Calculated properties

According to r2SCAN, TlCuSb<sub>2</sub>Te<sub>4</sub> (Cmc2<sub>1</sub>) (temperature: 300, doping: 20) has a two-signed Seebeck coefficient S (T = 300 K) of 0 μV K⁻¹.